Formula  Case  Functional  Remark  Result
hydrogen-passivated silicon (001) 2×1 surface at +3.0% strain parallel to the surface  reaction PH3(g) + H* → PH2* + H2(g) (exchange with a surface group; the two bonds swap partners) at a surface Si atom, A = 2.51 nm² per surface cell  transition-state theory on rev-vdW-DF2//r²SCAN+rVV10  not checked against measurements  log10 of the rate of crossing the barrier in s⁻¹ (from the gas at 1 Torr, per free site, 400 °C) -10.7; log10 of the rate of crossing the barrier in s⁻¹ (from the gas at 1 Torr, per free site, 600 °C) -7.5; log10 of the rate of crossing the barrier in s⁻¹ (from the gas at 1 Torr, per free site, 800 °C) -5.4; log10 of the rate of crossing the barrier in s⁻¹ (from the gas at 1 Torr, per free site, 1000 °C) -4.0; log10 of the rate constant of crossing the barrier in s⁻¹ (from the adsorbed state, 400 °C) -2.8
amorphous SiO2 with 4.1 OH per nm²  etch step (*O)SiF3 + COF2(g) → *OCOF + SiF4(g) (COF2 breaking the last Si-O back bond; once the site has reacted with 2 HF), at the Si that starts bonded to F at 1.56, F at 1.57, F at 1.57 and O at 1.60 Å, whose 1.60 Å bond breaks, 1.45 nm² cell  transition-state theory on HSE06-D3(BJ)//r²SCAN+rVV10 with a CCSD(T) cluster correction  r2SCAN+rVV10 missed its lab check on barriers; one patch of a glass that a learned potential made; one site of one small amorphous model; the surface is metastable, as it has a lower form  log10 of the rate of crossing the barrier in s⁻¹ (from the gas at 1 Torr, per free site, 25 °C) -27.2; log10 of the rate of crossing the barrier in s⁻¹ (from the gas at 1 Torr, per free site, 250 °C) -15.4; log10 of the rate of crossing the barrier in s⁻¹ (from the gas at 1 Torr, per free site, 600 °C) -9.0; log10 of the rate constant of crossing the barrier in s⁻¹ (from the adsorbed state, 25 °C) -22.4; log10 of the rate constant of crossing the barrier in s⁻¹ (from the adsorbed state, 250 °C) -8.2; log10 of the rate constant of crossing the barrier in s⁻¹ (from the adsorbed state, 600 °C) -0.6
clean Si(001) 2×1  reaction SbH3(g) → SbH2* + H* (dissociative adsorption; SbH2 goes to the Si atom and H to the Ge atom) at the two atoms of one dimer (bare Si and bare Ge), A = 2.36 nm² per surface cell  transition-state theory on r²SCAN+rVV10  this method missed its lab check on barriers; a lower path may exist  log10 of the rate of crossing the barrier in s⁻¹ (from the gas at 1 Torr, per free site, 600 °C) 4.4; log10 of the rate of crossing the barrier in s⁻¹ (from the gas at 1 Torr, per free site, 800 °C) 4.1; log10 of the rate of crossing the barrier in s⁻¹ (from the gas at 1 Torr, per free site, 1000 °C) 3.9; log10 of the rate constant of crossing the barrier in s⁻¹ (from the adsorbed state, 400 °C) 8.1; log10 of the rate constant of crossing the barrier in s⁻¹ (from the adsorbed state, 600 °C) 9.0; log10 of the rate constant of crossing the barrier in s⁻¹ (from the adsorbed state, 800 °C) 9.7
β-Si3N4(0001) with 6.0 NH2 and 6.0 NH per nm²  reaction N-SiH(NMe2)2* + H → N-SiH(NMe2)(NMeCH2)* + H2 (hydrogen abstraction by a radical; following N-H* + SiH(NMe2)3 → N-SiH(NMe2)2* + HNMe2; the grafted Si is bonded to one NH of the surface), 1.50 nm² cell  transition-state theory on ωB97M-V//r²SCAN+rVV10  not checked against measurements  log10 of the rate of crossing the barrier in s⁻¹ (from the gas at 1 Torr, per free site, 100 °C) 3.3; log10 of the rate of crossing the barrier in s⁻¹ (from the gas at 1 Torr, per free site, 200 °C) 3.7; log10 of the rate of crossing the barrier in s⁻¹ (from the gas at 1 Torr, per free site, 300 °C) 4.0; log10 of the rate of crossing the barrier in s⁻¹ (from the gas at 1 Torr, per free site, 400 °C) 4.2